Calculated properties

SnSi3Ge4 (space group Cm) | PET-MAD-S 1.6 (machine-learned potential) | ΔEf 0.07 eV/atom
beta-Fe2O5P (space group I4_1/amd) | DFT (PBEsol) | ΔEf -1.73 eV/atom